Computed values

CrTaS4 in Cmmm by DFT (PBE) (remark: doubtful: it includes the strain energy of another functional's geometry) => formation energy from the elements -0.79 eV/atom
hafnium zirconium niobium oxide HfZrNb2O8 in Pm, no. 6 by PBE+U (remark: doubtful) => electronic density of states near the Fermi level (within about 0.4 eV) 0.447 states/eV per atom
indium gallium phosphide In3GaP4 in P-4m2, no. 115, (001)-plane biaxial strain: -1.6% by DFT (PBE) => lowest zone-centre optic mode frequency (negative when imaginary) 56.83 cm^-1
ZrSiC2 in P3m1, no. 156 by DFT (PBE) => harmonic average of the effective mass of holes over crystal directions 0.584 m_e
silver indium oxide AgInO3 in R3m, no. 160, at the lattice parameters of CuInO3 by DFT (PBE) => electronic density of states near the Fermi level (within about 0.2 eV) 0.340 states/eV per atom
LiBaTeF in P4/nmm, no. 129 by PBE0@PBE => calculated bandgap energy 4.06 eV
strontium vanadium manganese oxide Sr3VMnO8 in R3m, no. 160 by TPSS => magnetization M 0.15 μB per atom
MnTiAsSb in P3m1 by DFT-LDA => electronic density of states near the Fermi level (within about 0.2 eV) 0.689 states/eV per atom, average vF 3.316 10⁵ m/s, near-EF spin polarization 9.27 %, highest spin magnetic moment among all atomic sites 3.503 μ_B
zirconium niobium carbide ZrNbC2 in R-3m, no. 166 by DFT (PBE) => electronic density of states near the Fermi level (within about 0.2 eV) 0.325 states/eV per atom, average vF 6.201 10⁵ m/s
Pt3TeSSe4 in Cm, no. 8, P = 2 GPa by r2SCAN+D3(BJ) => length of lattice vector a 11.92 Å, lattice parameter b 3.748 Å, cell parameter along the c axis 8.240 Å, theoretical density 9.611 g/cm^3, average nearest-neighbor distance 2.489 Å, shortest Se–neighbor distance in the first coordination shell 2.506 Å
ZrTi3S8 in P-4m2 by DFT (PBEsol) => lowest zone-centre optic mode frequency (negative when imaginary) -103.4 cm^-1
CoW2Ge3Si3 in I4mm by PET-OMat-S (machine-learned potential) => B0 175 GPa